DFT results

Ag2 Cd1 I4(101) (I-42m), thickness t = 11.3 Å by PET-MAD-S 1.6 (machine-learned potential) -> surface energy per unit area 0.11 J m-2
Ba1 Ge1 Rh1 Sr1(11-20) (R3m), thickness t = 8.6 Å by DFT-PBEsol -> surface energy per unit area 0.62 J m-2
Ge4 Mo1 W1(010) (Cmmm), thickness t = 8.2 Å by DFT (LDA) (remark: doubtful: it includes the strain energy of another functional's geometry) -> surface energy per unit area 1.84 J m-2
Ir1 Pd1 Rh1(0001) (P-3m1), thickness t = 13.3 Å by DFT-HSE06 (remark: doubtful: it includes the strain energy of another functional's geometry) -> surface energy per unit area 1.29 J m-2
Ba4Mg5La (P4/mmm), (110) surface, 5.9 Å film by DFT-r2SCAN -> surface energy per unit area 0.47 J m-2
Co2 Pd1(10-10) (P-62m), thickness t = 3.9 Å by DFT-r2SCAN -> surface energy per unit area 2.01 J m-2
Al4 Cu2 Fe1(10-11) (R-3m), thickness t = 10.5 Å by SevenNet-0 (machine-learned potential) -> surface energy per unit area 1.19 J m-2
In1 Nb1 Ti2(110) (P4/mmm), thickness t = 7.1 Å by DFT-PBEsol -> surface energy per unit area 1.89 J m-2